{"formula": "Si dopant at the fcc-Al Σ19[1-10](331) STGB", "case": "A = 0.87 nm² per solute", "xc": "DFT-r2SCAN", "remark": "not checked against measurements", "surface segregation energy from a substitutional site in bulk Al, solute at its most stable site on either fracture surface (negative if bound) [eV]": -0.54}